- Bi6ZnO15P2 in C2, Fe replacing Zn (FeZn), at the allowed chemical potentials that minimize its formation energy: r2SCAN with HSE06 band edges formation energy with Fermi level in mid gap -0.48 eV
- IGZO in P2/m, complex of Si replacing Ga and an In monovacancy (SiGa–VIn), long-range-ordered alloy: PBE0 (remark: Si_Ga–v_In(+1) can rearrange into a lower defect; the host may rearrange around Si_Ga–v_In(+1); Si_Ga–v_In can rearrange into a lower defect; the host may rearrange around v_In(0)) binding energy (positive if they attract) (Si_Ga(+1) + v_In(0) → Si_Ga–v_In(+1)) 0.34 eV